First-principles data

Compound & Space group & System & Functional & Remark & Defect formation energy [eV] \\
\hline
Ag1 Ca1 H6 Rh1 & F$\bar{4}$3m, No. 216 & neutral missing H atom, vs. pure elements, 72 atoms/cell & DFT-r2SCAN & - & 1.12 \\
Al1 Cu1 Ga4 O8 & F$\bar{4}$3m, No. 216 & neutral Al on the Ga site, vs. pure elements, 28 atoms/cell & r2SCAN+D4 & - & -2.98 \\
I5 Li1 Na4 & R$\bar{3}$m, No. 166 & neutral missing I atom (site 3 of 3), vs. pure elements, 30 atoms/cell & DFT (LDA) & doubtful: it includes the strain energy of another functional's geometry & 4.02 \\
Ca1 Mg4 Rh1 & Pmma, No. 51 & neutral Mg on the Ca site, vs. pure elements, 24 atoms/cell & DFT-PBEsol & - & 0.71 \\
Al3 Co2 Ti1 & P4/mmm, No. 123 & neutral missing Co atom, vs. pure elements, 24 atoms/cell & DFT-r2SCAN & - & 1.22 \\
IrNi3CuAl5 & P4mm & neutral Al-on-Ni antisite (next to 8 Al), 40-atom cell, from the pure elements & DFT-HSE06 & doubtful: it includes the strain energy of another functional's geometry & 1.66 \\
MoReS3Se & Cm & neutral Mo-on-Re antisite (next to 6 S), 24-atom cell, from the pure elements & HSE06+D3(BJ) & doubtful: it includes the strain energy of another functional's geometry & -1.84 \\
Fe1 Ni7 & P4/mmm, No. 123 & neutral missing Ni atom (site 2 of 3), supercell size: 32 atoms, chemical potential limit: Fe-rich & DFT-PBEsol & - & 1.77 \\
Sr2AuSb & P4/mmm & neutral Sr vacancy, 32-atom cell, from the pure elements & DFT-r2SCAN & - & 2.63 \\
Ba3ScTi2O9 & P-3m1 & neutral O vacancy (next to 1 Sc and 1 Ti), 30-atom cell, from the pure elements & DFT-PBEsol & - & 0.38 \\
Pt3 Ru4 & I4/mmm, No. 139 & neutral missing Ru atom (site 2 of 2), supercell size: 35 atoms, chemical potential limit: Ru-rich & DFT-PBEsol & - & 2.48 \\
N8 Ti1 Zr7 & P4/mmm, No. 123 & neutral missing N atom (site 3 of 4), vs. pure elements, 32 atoms/cell & OFR2 & doubtful: it includes the strain energy of another functional's geometry & 3.39 \\
S1 Se3 Sn1 Ti1 & P3m1, No. 156 & neutral missing Sn atom (next to 3 S and 3 Se), vs. pure elements, 36 atoms/cell & rVV10 & - & 1.68 \\
Hf2Pt9Bi & P4/mmm & neutral Pt vacancy (site 2 of 4), 24-atom cell, from the pure elements & r2SCAN+SOC & doubtful: it includes the strain energy of another functional's geometry & 1.98 \\
C1 N3 Nb2 Ti2 & P4/mmm, No. 123 & neutral Nb on the Ti site (next to 6 N), vs. pure elements, 32 atoms/cell & DFT-r2SCAN & - & 1.58 \\
Cu3 Na2 P2 Rb1 & R$\bar{3}$m, No. 166 & neutral P self-interstitial, vs. pure elements, 32 atoms/cell & SevenNet-l3i5 (machine-learned potential) & - & 1.17 \\
K2S2O5 & P21/m & neutral K vacancy (site 2 of 2), 36-atom cell, from the pure elements & DFT-PBEsol & - & 4.04 \\
Nb1 Sn1 Y1 & P4/nmm, No. 129 & neutral missing Sn atom, vs. pure elements, 24 atoms/cell & optB88-vdW & doubtful: it includes the strain energy of another functional's geometry & 3.16 \\
Al1 Ga3 In4 Sb8 & Pm, No. 6 & neutral In on the Ga site (site 2 of 3), vs. pure elements, 32 atoms/cell & DFT-r2SCAN & - & 0.00 \\
Ag1 Pd7 & Fm$\bar{3}$m, No. 225 & neutral Ag on the Pd site (next to 2 Ag and 10 Pd), supercell size: 32 atoms, chemical potential limit: Pd-rich & MS1 & doubtful: it includes the strain energy of another functional's geometry & -0.12 \\
Br1 Cl1 Sn1 & Pnma, No. 62 & neutral Cl self-interstitial, vs. pure elements, 24 atoms/cell & DFT (LDA) & - & 0.71 \\
TiWMoAl & F-43m & neutral Ti-on-Al antisite, 32-atom cell, from the pure elements & DFT-HSE06 & doubtful: it includes the strain energy of another functional's geometry & -0.57 \\
In5Al3PSb7 & Pm & neutral In vacancy (site 5 of 5), 32-atom cell, from the pure elements & vdW-DF2 & doubtful: it includes the strain energy of another functional's geometry & 0.40 \\
Al1 Cr1 & P4/nmm, No. 129 & neutral missing Al atom, supercell size: 32 atoms, chemical potential limit: Al-rich & LAK & doubtful: it includes the strain energy of another functional's geometry & 2.55 \\
Ir6 Mo1 Rh1 & P$\bar{6}$m2, No. 187 & neutral N interstitial, vs. pure elements, 24 atoms/cell & PET-OMAD-S (machine-learned potential) & - & 2.58 \\
Hg1 S1 Se2 Zn2 & Cm, No. 8 & neutral Zn on the Hg site, vs. pure elements, 36 atoms/cell & vdW-DF & doubtful: it includes the strain energy of another functional's geometry & -1.43 \\
In2 Mg6 N1 & Fm$\bar{3}$m, No. 225 & neutral In on the N site, vs. pure elements, 72 atoms/cell & PET-OMAD-S (machine-learned potential) & - & 3.91 \\
Ba2Ag3ZnAl4 & P-4m2 & neutral Zn-on-Al antisite (site 3 of 3), 30-atom cell, from the pure elements & BEEF-vdW & doubtful: it includes the strain energy of another functional's geometry & -0.01 \\
La3Rh7Au2 & C2/m & neutral La-on-Rh antisite (6-fold site), 36-atom cell, from the pure elements & PET-OMat-S (machine-learned potential) & - & 1.14 \\
Ba2AgZn4Al3 & P-4m2 & neutral Ag vacancy, 40-atom cell, from the pure elements & DFT-PBEsol & - & 0.85 \\
Au14 In1 Pd1 & Amm2, No. 38 & neutral missing Au atom (site 2 of 7), vs. pure elements, 32 atoms/cell & DFT-HSE06 & doubtful: it includes the strain energy of another functional's geometry & 0.63 \\
Cd3Hg3S4Te2 & P3m1 & neutral S vacancy (site 1 of 4), 48-atom cell, from the pure elements & DFT-HSE06 & - & 3.10 \\